crystal  system  functional  remark  log10 of the frequency factor for reaction of the adsorbed molecule in s⁻¹ at 250 °C  log10 of the first-order rate constant for reaction of the adsorbed species, in s⁻¹, at 250 °C
clean Ru(0001) surface  reaction Ru(acac)2(CO)2 → Ru(acac)(CO)2* + acac* (Ru(acac)2(CO)2 = bis(acetylacetonato)dicarbonylruthenium) at a full inhibitor layer of acetic acid (bound by AcOH → C2H3O2* + ½ H2; 7.6 per nm²), less one molecule per cell,, 10 Pa gas pressure, 1.57 nm² cell  transition-state theory on r²SCAN+rVV10  not checked against measurements; a surface atom is drawn up, over an unknown barrier; from a constrained structure, not a true saddle; its electronic state is in doubt; with estimated vibrations  11.4  -44.4